Simulation summary

Q: What does DFT (PBEsol) give for trigonal Eu$_2$H$_3$I [P-3m1] (remark: without LO-TO splitting)?
A: The maximum zone-center phonon frequency (no LO-TO splitting) is 999 cm-1.

Task: estimate the MACE-MPA-0 (machine-learned potential) result for B2 IrAl [Pm-3m] (at 8 GPa) (remark: without LO-TO splitting).
Answer: maximum zone-center phonon frequency (no LO-TO splitting) 283 cm-1

Q: What does rev-vdW-DF2 give for tetragonal lithium molybdenum telluride (Li$_2$MoTe$_4$) [I-42m] (remark: doubtful: the gap is so narrow that the bands may be crossed or inverted)?
A: The calculated band gap E$_g$ is 0.1 eV.

Q: What does HSE06 hybrid DFT give for rhombohedral tin telluride (Sn$_3$Te$_4$) [R-3m] (ε$_{biax}$ = -0.75% in the (0001) plane)?
A: The D(E) averaged from about 0.2 eV below to about 0.2 eV above E$_F$ is 0.179 states/eV per atom.

Q: What does PET-OMat-S (machine-learned potential) give for tiemannite (HgSe) (shear strain of +1.5% between the [001] and [110] directions)?
A: The energy relative to the unstrained structure is 0.435 meV/atom and the shear stress component is 0.315 GPa.

Q: What does r2SCAN meta-GGA give for rhombohedral intermetallic Ti$_6$Fe$_7$ [R-3m] (remark: doubtful)?
A: The D(E) averaged from about 0.4 eV below to about 0.4 eV above E$_F$ is 0.746 states/eV per atom, the DOS spin polarization near E$_F$ is -7.02 % and the largest single-site spin moment (m$_{max}$) is 2.198 Bohr magnetons.

Q: What does HISS give for La2YMn4Sn4 [#71] (remark: not the ground state)?
A: The total magnetic moment per atom is 1.6 μB per atom.

Task: estimate the DFT (PBEsol) result for hexagonal intermetallic EuCu$_2$Al$_3$ [P6/mmm].
Answer: atomic volume 17 Å^3/atom